First-principles data

B at the (11-22)[1-100] symmetric tilt grain boundary in hcp Ru, 1.06 solute atoms per nm²
functional: RPBE
remark: the same calculation in r2SCAN missed its lab check
segregation energy from its most stable site in bulk Ru (negative if bound) (most stable site): -1.41 eV